DFT results

When a substitutional Se impurity at the N site (site 1 of 2) in tetragonal Nb4N3 (1 out of 15) is calculated with SOGGA11 (remark: doubtful: it includes the strain energy of another functional's geometry), the substitution energy is 4.21 eV.
We ran r²SCAN+rVV10 on a CoNi2Sn4(110) slab [C2/m, monoclinic] (film thickness 11.3 Å) (remark: doubtful: it includes the strain energy of another functional's geometry) and found that its surface energy is 1.48 J/m2.
We ran DFT (r2SCAN) on a neutral N interstitial in Ni8Al [I4/mmm] (27-atom cell) and found that its largest shift of a host atom is 0.154 Å.
We ran DFT (r2SCAN) on a TiNb2B2(101) slab [P4/mbm, tetragonal] (film thickness 11.5 Å) and found that its work function is 3.64 eV.
We ran DFT (r2SCAN) on an Ir2In5(001) slab [C2/c, monoclinic] (film thickness 3.8 Å) and found that its work function is 4.09 eV.
We ran DFT (PBEsol) on a CaCoSb2(100) slab [P4/nmm, tetragonal] (film thickness 8.5 Å) and found that its surface energy is 0.77 J/m2.
When ordered ZrIn0.5Al0.5 [Pmmm, orthorhombic] is calculated with PET-OMat-S (machine-learned potential), the lowest optical phonon at the zone centre (negative if imaginary) is 92.54 cm⁻¹.
When a neutral In-site vacancy in Ag2In2GeO6 [C2/m, monoclinic] (cell size N_atoms = 33) is calculated with DSH (remark: doubtful: the k-mesh, or the interpolation on it, may be too coarse), the computed gap between filled and empty levels is 0.498 eV.